First-principles data

gaseous furan / binary-encounter-Bethe (BEB) theory on G0W0 levels//ωB97X-D3(BJ) (remark: not checked against measurements) / total electron ionization cross section at 70 eV 10.6 Å² / total electron ionization cross section at 100 eV 10.4 Å² / total electron ionization cross section at 200 eV 8.43 Å² / total electron ionization cross section at 500 eV 5.02 Å² / total electron ionization cross section at 1000 eV 3.07 Å²
gaseous SnCl2(NCMe), name: (acetonitrile)dichlorotin / binary-encounter-Bethe (BEB) theory on G0W0 levels//ωB97X-D3(BJ) (remark: not checked against measurements) / total electron ionization cross section at 70 eV 17.7 Å² / total electron ionization cross section at 100 eV 16.9 Å² / total electron ionization cross section at 200 eV 12.9 Å² / total electron ionization cross section at 500 eV 7.38 Å² / total electron ionization cross section at 1000 eV 4.42 Å²
gaseous Al(CH2Ph)Cl2, name: (benzyl)dichloroaluminium / binary-encounter-Bethe (BEB) theory on G0W0 levels//ωB97X-D3(BJ) (remark: not checked against measurements) / total electron ionization cross section at 70 eV 26.1 Å² / total electron ionization cross section at 100 eV 25.1 Å² / total electron ionization cross section at 200 eV 19.4 Å² / total electron ionization cross section at 500 eV 11.2 Å² / total electron ionization cross section at 1000 eV 6.71 Å²
gaseous VCl3(SMe), name: trichloro(methanethiolato)vanadium / binary-encounter-Bethe (BEB) theory on G0W0 levels//ωB97X-D3(BJ) (remark: not checked against measurements) / total electron ionization cross section at 70 eV 20.5 Å² / total electron ionization cross section at 100 eV 19.7 Å² / total electron ionization cross section at 200 eV 15.4 Å² / total electron ionization cross section at 500 eV 8.96 Å² / total electron ionization cross section at 1000 eV 5.40 Å²
gaseous Ru(NH2)(hfac)(CO)2, name: amidodicarbonyl(hexafluoroacetylacetonato)ruthenium / binary-encounter-Bethe (BEB) theory on Hartree-Fock orbitals with an ωB97M-V threshold (remark: not checked against measurements) / total electron ionization cross section at 70 eV 25.0 Å² / total electron ionization cross section at 100 eV 26.4 Å² / total electron ionization cross section at 200 eV 23.6 Å² / total electron ionization cross section at 500 eV 15.2 Å² / total electron ionization cross section at 1000 eV 9.61 Å²
gaseous MoCl2I, name: dichloroiodomolybdenum / binary-encounter-Bethe (BEB) theory on G0W0 levels//ωB97X-D3(BJ) (remark: not checked against measurements) / total electron ionization cross section at 70 eV 17.3 Å² / total electron ionization cross section at 100 eV 16.4 Å² / total electron ionization cross section at 200 eV 12.4 Å² / total electron ionization cross section at 500 eV 7.07 Å² / total electron ionization cross section at 1000 eV 4.23 Å²
gaseous SnClI, name: chloroiodotin / binary-encounter-Bethe (BEB) theory on G0W0 levels//ωB97X-D3(BJ) (remark: not checked against measurements) / total electron ionization cross section at 70 eV 13.4 Å² / total electron ionization cross section at 100 eV 12.2 Å² / total electron ionization cross section at 200 eV 8.81 Å² / total electron ionization cross section at 500 eV 4.81 Å² / total electron ionization cross section at 1000 eV 2.82 Å²
gaseous CH3CO, name: acetyl radical / binary-encounter-Bethe (BEB) theory on G0W0 levels//ωB97X-D3(BJ) (remark: not checked against measurements) / total electron ionization cross section at 70 eV 6.12 Å² / total electron ionization cross section at 100 eV 6.14 Å² / total electron ionization cross section at 200 eV 5.07 Å² / total electron ionization cross section at 500 eV 3.07 Å² / total electron ionization cross section at 1000 eV 1.89 Å²
gaseous AlHCl, name: chlorohydridoaluminium / binary-encounter-Bethe (BEB) theory on G0W0 levels//ωB97X-D3(BJ) (remark: not checked against measurements) / total electron ionization cross section at 70 eV 7.32 Å² / total electron ionization cross section at 100 eV 6.75 Å² / total electron ionization cross section at 200 eV 4.95 Å² / total electron ionization cross section at 500 eV 2.73 Å² / total electron ionization cross section at 1000 eV 1.61 Å²
gaseous BCl(OiPr), name: chloro(isopropoxo)boron / binary-encounter-Bethe (BEB) theory on G0W0 levels//ωB97X-D3(BJ) (remark: not checked against measurements) / total electron ionization cross section at 70 eV 15.2 Å² / total electron ionization cross section at 100 eV 14.8 Å² / total electron ionization cross section at 200 eV 11.8 Å² / total electron ionization cross section at 500 eV 6.92 Å² / total electron ionization cross section at 1000 eV 4.19 Å²
gaseous Ir(OH), name: hydroxoiridium / binary-encounter-Bethe (BEB) theory on G0W0 levels//ωB97X-D3(BJ) (remark: not checked against measurements) / total electron ionization cross section at 70 eV 9.65 Å² / total electron ionization cross section at 100 eV 9.38 Å² / total electron ionization cross section at 200 eV 7.57 Å² / total electron ionization cross section at 500 eV 4.54 Å² / total electron ionization cross section at 1000 eV 2.77 Å²
gaseous Ru(allyl)Br(CO)2, name: (allyl)bromodicarbonylruthenium / binary-encounter-Bethe (BEB) theory on G0W0 levels//ωB97X-D3(BJ) (remark: not checked against measurements) / total electron ionization cross section at 70 eV 24.2 Å² / total electron ionization cross section at 100 eV 23.6 Å² / total electron ionization cross section at 200 eV 18.9 Å² / total electron ionization cross section at 500 eV 11.3 Å² / total electron ionization cross section at 1000 eV 6.85 Å²
gaseous Zr(CH2tBu)Cl3, name: trichloro(neopentyl)zirconium / binary-encounter-Bethe (BEB) theory on G0W0 levels//ωB97X-D3(BJ) (remark: not checked against measurements) / total electron ionization cross section at 70 eV 29.0 Å² / total electron ionization cross section at 100 eV 27.9 Å² / total electron ionization cross section at 200 eV 21.7 Å² / total electron ionization cross section at 500 eV 12.6 Å² / total electron ionization cross section at 1000 eV 7.55 Å²
gaseous ZnEt2, name: diethylzinc (DEZ) / binary-encounter-Bethe (BEB) theory on G0W0 levels//ωB97X-D3(BJ) (remark: not checked against measurements) / total electron ionization cross section at 70 eV 15.6 Å² / total electron ionization cross section at 100 eV 15.2 Å² / total electron ionization cross section at 200 eV 12.4 Å² / total electron ionization cross section at 500 eV 7.65 Å² / total electron ionization cross section at 1000 eV 4.78 Å²
gaseous W(PF3)4, name: tetrakis(trifluorophosphine)tungsten / binary-encounter-Bethe (BEB) theory on G0W0 levels//ωB97X-D3(BJ) (remark: not checked against measurements) / total electron ionization cross section at 70 eV 28.5 Å² / total electron ionization cross section at 100 eV 29.7 Å² / total electron ionization cross section at 200 eV 26.3 Å² / total electron ionization cross section at 500 eV 16.9 Å² / total electron ionization cross section at 1000 eV 10.7 Å²
gaseous Mn(SiH3)(CO)4, name: tetracarbonyl(silyl)manganese / binary-encounter-Bethe (BEB) theory on Hartree-Fock orbitals with an ωB97M-V threshold (remark: not checked against measurements) / total electron ionization cross section at 70 eV 16.7 Å² / total electron ionization cross section at 100 eV 17.1 Å² / total electron ionization cross section at 200 eV 14.6 Å² / total electron ionization cross section at 500 eV 9.19 Å² / total electron ionization cross section at 1000 eV 5.74 Å²
gaseous Ru(EtCp)Et(CO)2, name: dicarbonyl(ethyl)(ethylcyclopentadienyl)ruthenium / binary-encounter-Bethe (BEB) theory on G0W0 levels//ωB97X-D3(BJ) (remark: not checked against measurements) / total electron ionization cross section at 70 eV 36.2 Å² / total electron ionization cross section at 100 eV 35.5 Å² / total electron ionization cross section at 200 eV 28.5 Å² / total electron ionization cross section at 500 eV 16.9 Å² / total electron ionization cross section at 1000 eV 10.3 Å²
gaseous SbEt3, name: triethylantimony / binary-encounter-Bethe (BEB) theory on G0W0 levels//ωB97X-D3(BJ) (remark: not checked against measurements) / total electron ionization cross section at 70 eV 23.8 Å² / total electron ionization cross section at 100 eV 22.6 Å² / total electron ionization cross section at 200 eV 17.3 Å² / total electron ionization cross section at 500 eV 9.88 Å² / total electron ionization cross section at 1000 eV 5.92 Å²
gaseous CBr2I, name: dibromoiodomethyl radical / binary-encounter-Bethe (BEB) theory on G0W0 levels//ωB97X-D3(BJ) (remark: not checked against measurements) / total electron ionization cross section at 70 eV 15.8 Å² / total electron ionization cross section at 100 eV 14.6 Å² / total electron ionization cross section at 200 eV 10.8 Å² / total electron ionization cross section at 500 eV 6.03 Å² / total electron ionization cross section at 1000 eV 3.57 Å²
gaseous SnHF, name: fluorohydridotin / binary-encounter-Bethe (BEB) theory on G0W0 levels//ωB97X-D3(BJ) (remark: not checked against measurements) / total electron ionization cross section at 70 eV 5.61 Å² / total electron ionization cross section at 100 eV 5.42 Å² / total electron ionization cross section at 200 eV 4.31 Å² / total electron ionization cross section at 500 eV 2.56 Å² / total electron ionization cross section at 1000 eV 1.56 Å²
gaseous CH2FCF2, name: 1,1,2-trifluoroethyl radical / binary-encounter-Bethe (BEB) theory on G0W0 levels//ωB97X-D3(BJ) (remark: not checked against measurements) / total electron ionization cross section at 70 eV 7.13 Å² / total electron ionization cross section at 100 eV 7.56 Å² / total electron ionization cross section at 200 eV 6.82 Å² / total electron ionization cross section at 500 eV 4.44 Å² / total electron ionization cross section at 1000 eV 2.81 Å²
gaseous AuCl(PH3), name: chloro(phosphine)gold / binary-encounter-Bethe (BEB) theory on G0W0 levels//ωB97X-D3(BJ) (remark: not checked against measurements) / total electron ionization cross section at 70 eV 15.2 Å² / total electron ionization cross section at 100 eV 14.6 Å² / total electron ionization cross section at 200 eV 11.4 Å² / total electron ionization cross section at 500 eV 6.65 Å² / total electron ionization cross section at 1000 eV 4.02 Å²
gaseous SeCl(OtBu), name: (tert-butoxo)chloroselenium / binary-encounter-Bethe (BEB) theory on Hartree-Fock orbitals with an ωB97M-V threshold (remark: not checked against measurements) / total electron ionization cross section at 70 eV 18.3 Å² / total electron ionization cross section at 100 eV 17.9 Å² / total electron ionization cross section at 200 eV 14.2 Å² / total electron ionization cross section at 500 eV 8.30 Å² / total electron ionization cross section at 1000 eV 5.02 Å²
gaseous MoO2(NH2), name: amidodioxomolybdenum / binary-encounter-Bethe (BEB) theory on G0W0 levels//ωB97X-D3(BJ) (remark: not checked against measurements) / total electron ionization cross section at 70 eV 10.5 Å² / total electron ionization cross section at 100 eV 10.6 Å² / total electron ionization cross section at 200 eV 8.86 Å² / total electron ionization cross section at 500 eV 5.44 Å² / total electron ionization cross section at 1000 eV 3.36 Å²
gaseous Ga(NH2)3, name: triamidogallium / binary-encounter-Bethe (BEB) theory on G0W0 levels//ωB97X-D3(BJ) (remark: not checked against measurements) / total electron ionization cross section at 70 eV 11.4 Å² / total electron ionization cross section at 100 eV 11.3 Å² / total electron ionization cross section at 200 eV 9.39 Å² / total electron ionization cross section at 500 eV 5.87 Å² / total electron ionization cross section at 1000 eV 3.69 Å²
gaseous As(SH)3, name: tris(sulfanyl)arsine / binary-encounter-Bethe (BEB) theory on G0W0 levels//ωB97X-D3(BJ) (remark: not checked against measurements) / total electron ionization cross section at 70 eV 17.0 Å² / total electron ionization cross section at 100 eV 15.7 Å² / total electron ionization cross section at 200 eV 11.6 Å² / total electron ionization cross section at 500 eV 6.39 Å² / total electron ionization cross section at 1000 eV 3.77 Å²
gaseous PMe2(OSiMe3), name: dimethyl(trimethylsiloxy)phosphine / binary-encounter-Bethe (BEB) theory on G0W0 levels//ωB97X-D3(BJ) (remark: not checked against measurements) / total electron ionization cross section at 70 eV 24.8 Å² / total electron ionization cross section at 100 eV 23.8 Å² / total electron ionization cross section at 200 eV 18.6 Å² / total electron ionization cross section at 500 eV 10.7 Å² / total electron ionization cross section at 1000 eV 6.46 Å²
gaseous AsI3, name: arsenic triiodide / binary-encounter-Bethe (BEB) theory on G0W0 levels//ωB97X-D3(BJ) (remark: not checked against measurements) / total electron ionization cross section at 70 eV 20.5 Å² / total electron ionization cross section at 100 eV 18.5 Å² / total electron ionization cross section at 200 eV 13.2 Å² / total electron ionization cross section at 500 eV 7.14 Å² / total electron ionization cross section at 1000 eV 4.18 Å²
gaseous TiCl3(NEtMe), name: trichloro(ethylmethylamido)titanium / binary-encounter-Bethe (BEB) theory on G0W0 levels//ωB97X-D3(BJ) (remark: not checked against measurements) / total electron ionization cross section at 70 eV 24.6 Å² / total electron ionization cross section at 100 eV 23.9 Å² / total electron ionization cross section at 200 eV 18.8 Å² / total electron ionization cross section at 500 eV 10.9 Å² / total electron ionization cross section at 1000 eV 6.61 Å²
gaseous SiCl(NH2)2, name: diamidochlorosilicon / binary-encounter-Bethe (BEB) theory on G0W0 levels//ωB97X-D3(BJ) (remark: not checked against measurements) / total electron ionization cross section at 70 eV 12.4 Å² / total electron ionization cross section at 100 eV 11.9 Å² / total electron ionization cross section at 200 eV 9.26 Å² / total electron ionization cross section at 500 eV 5.34 Å² / total electron ionization cross section at 1000 eV 3.21 Å²
gaseous P(SiH3)2, name: bis(silyl)phosphorus / binary-encounter-Bethe (BEB) theory on G0W0 levels//ωB97X-D3(BJ) (remark: not checked against measurements) / total electron ionization cross section at 70 eV 13.3 Å² / total electron ionization cross section at 100 eV 12.1 Å² / total electron ionization cross section at 200 eV 8.82 Å² / total electron ionization cross section at 500 eV 4.82 Å² / total electron ionization cross section at 1000 eV 2.84 Å²
gaseous Hf(OMe)4(AsH3), name: (arsine)tetramethoxohafnium / binary-encounter-Bethe (BEB) theory on G0W0 levels//ωB97X-D3(BJ) (remark: not checked against measurements) / total electron ionization cross section at 70 eV 29.9 Å² / total electron ionization cross section at 100 eV 29.3 Å² / total electron ionization cross section at 200 eV 23.6 Å² / total electron ionization cross section at 500 eV 14.0 Å² / total electron ionization cross section at 1000 eV 8.53 Å²